Computed values

Calculations on a neutral Cd vacancy (site 2 of 3) in Cd3ZnS4 (P3m1) (32-atom cell, from the pure elements) with MACE-MPA-0+D3(BJ) (machine-learned potential) yield a formation energy of 3.09 eV.